Computed values

r2SCAN run on Cu3Mn3S8 (R-3m) finished: cell volume per atom = 16.9 Å³/atom
r2SCAN+rVV10 run on (100)-oriented Cd₂ZnSe₃ surface (#44) finished: specific surface energy = 0.48 J/m2